A Cl atom (bonded to 3 Ti of the surface) of reacted SiMe3Cl (split into C3H7Si (on Ti), 2 × H (on Ti) and Cl (on Ti)) on bare Ti(0001) (coverage 0.84 per nm²) was studied in RPBE ΔSCF on r2SCAN+rVV10 geometries (remark: not checked against measurements; other products may be lower), where its core-level Cl 2p3/2 binding-energy shift (relative to Cl bonded to Si in gaseous SiMe3Cl, after adding the adsorbate-free surface's work function) equals -1.38 eV.
A Cl atom (in Cl4Ta; bonded to Ta, and to Zn of the surface; one of 2 alike) of reacted TaCl5 (split into Cl4Ta (on F, O and Zn) and Cl (on Zn)) on fluorinated wurtzite ZnO(10-10) with 11.9 F per nm² (coverage = 0.75/nm2) was studied in HSE06 ΔSCF on r2SCAN+rVV10 geometries (remark: not checked against measurements; the surface is metastable, as it has a lower form; other products may be lower), where its core-level Cl 2p3/2 binding-energy shift (relative to Cl bonded to Ta in gaseous TaCl5, a mean over 5 such atoms) equals 0.24 eV.
A Cl atom (in Cl4Ta; bonded to Ta) of the adsorbed product of the step O-H* + TaCl5 → O-TaCl4* + HCl on (101)-oriented α-cristobalite SiO2 with a single-silanol surface concentration of 4.9 × 10¹⁴ cm⁻² (coverage = 0.61/nm2) was studied in r2SCAN ΔSCF on r2SCAN+rVV10 geometries (remark: not checked against measurements; the product may have lower forms), where its core-level Cl 2p3/2 binding-energy shift (relative to Cl bonded to Ta in gaseous TaCl5, a mean over 5 such atoms) equals -0.58 eV, its initial-state part of the Cl 2p3/2 shift (relative to Cl bonded to Ta in gaseous TaCl5, a mean over 5 such atoms) equals 0.02 eV and its final-state (screening) part of the Cl 2p3/2 shift (relative to Cl bonded to Ta in gaseous TaCl5, a mean over 5 such atoms) equals -0.60 eV.
Within r2SCAN ΔSCF on r2SCAN+rVV10 geometries, a Cl atom (in ClSn; bonded to Sn) of reacted SnCl4 (split into ClSn (on Ir) and 3 × Cl (on Ir)) on Ir(111) surface with a 1/4 ML (2×2) oxygen overlayer in fcc hollow sites (coverage = 0.98/nm2) (remark: not checked against measurements; other products may be lower) is found to have a core-level Cl 2p3/2 binding-energy shift (relative to Cl bonded to Sn in gaseous SnCl4, after adding the adsorbate-free surface's work function) of -2.82 eV, an initial-state part of the Cl 2p3/2 shift (relative to Cl bonded to Sn in gaseous SnCl4, after adding the adsorbate-free surface's work function) of -0.27 eV and a final-state (screening) part of the Cl 2p3/2 shift (relative to Cl bonded to Sn in gaseous SnCl4, after adding the adsorbate-free surface's work function) of -2.55 eV.
Within PBEsol ΔSCF on r2SCAN+rVV10 geometries, a Cl atom (bonded to Si of the surface) of reacted SiHCl3 (split into Cl2HSi (on N and Si) and Cl (on Si)) on clean (0001) surface of β-Si3N4 (coverage = 0.67/nm2) (remark: not checked against measurements; the surface is metastable, as it has a lower form; other products may be lower) is found to have a core-level Cl 2p3/2 binding-energy shift (relative to Cl bonded to Si in gaseous SiHCl3) of -1.52 eV.
A Cl atom (bonded to Ti of the surface; accepting an H bond from N; one of 2 alike) of reacted Cl2 (split into 2 × Cl (on Ti)) on (111) surface of TiN with a full NH overlayer where the next nitrogen layer would lie (coverage = 1.08/nm2) was studied in PBEsol ΔSCF on r2SCAN+rVV10 geometries (remark: not checked against measurements; an idealized termination; other products may be lower), where its core-level Cl 2p3/2 binding-energy shift (relative to Cl bonded to Cl in gaseous Cl2, after adding the adsorbate-free surface's work function) equals -7.31 eV.
Within PBEsol ΔSCF on r2SCAN+rVV10 geometries, a Cl atom (in ClMoO2; bonded to Mo) of the adsorbed product of the step N-H* + MoO2Cl2 → N-MoO2Cl* + HCl on aminated monoclinic HfO2(001) slab with 3.8 NH2 and 3.8 OH per nm², both in bridge sites (coverage = 0.95/nm2) (remark: not checked against measurements; the surface is metastable, as it has a lower form; the product may have lower forms) is found to have a core-level Cl 2p3/2 binding-energy shift (relative to Cl bonded to Mo in gaseous MoO2Cl2) of -3.38 eV.
A Cl atom (bonded to 3 Co of the surface; one of 4 alike) of reacted GeCl4 (split into Ge (on Co) and 4 × Cl (on Co)) on clean Co(0001) (coverage = 1.19/nm2) was studied in RPBE ΔSCF on r2SCAN+rVV10 geometries (remark: not checked against measurements; other products may be lower), where its core-level Cl 2p3/2 binding-energy shift (relative to Cl bonded to Ge in gaseous GeCl4, after adding the adsorbate-free surface's work function) equals -2.99 eV.
Within HSE06 ΔSCF on r2SCAN+rVV10 geometries, a Cl atom (bonded to Si of the surface) of reacted BCl3 (split into BCl2F (with F from the slab, with no bond to the surface) and Cl (on Si)) on Si(111) with a full monolayer of F, one bound to each top Si atom (coverage = 0.87/nm2) (remark: not checked against measurements; an idealized termination; other products may be lower) is found to have a core-level Cl 2p3/2 binding-energy shift (relative to Cl bonded to B in gaseous BCl3) of -1.55 eV.
Within r2SCAN ΔSCF on r2SCAN+rVV10 geometries, a Cl atom (bonded to Ti of the surface; Cl-surface Ti 2.26 Å; one of 2 alike) of reacted GeCl4 (split into Ge (on Si) and 4 × Cl (on Ti)) on clean (001)-oriented C54 TiSi2 surface (coverage = 0.64/nm2) (remark: not checked against measurements; the thin slab distorts; the surface is metastable, as it has a lower form; other products may be lower) is found to have a core-level Cl 2p3/2 binding-energy shift (relative to Cl bonded to Ge in gaseous GeCl4, after adding the adsorbate-free surface's work function) of -4.84 eV, an initial-state part of the Cl 2p3/2 shift (relative to Cl bonded to Ge in gaseous GeCl4, after adding the adsorbate-free surface's work function) of -2.20 eV and a final-state (screening) part of the Cl 2p3/2 shift (relative to Cl bonded to Ge in gaseous GeCl4, after adding the adsorbate-free surface's work function) of -2.64 eV.
A Cl atom (in Cl2HSi; bonded to Si, and to Ti of the surface; one of 2 alike) of reacted SiHCl3 (split into Cl2HSi (on O and Ti) and Cl (on Ti)) on pristine (101) facet of anatase TiO2 (coverage = 0.86/nm2) was studied in HSE06 ΔSCF on r2SCAN+rVV10 geometries (remark: not checked against measurements; other products may be lower), where its core-level Cl 2p3/2 binding-energy shift (relative to Cl bonded to Si in gaseous SiHCl3) equals -1.01 eV.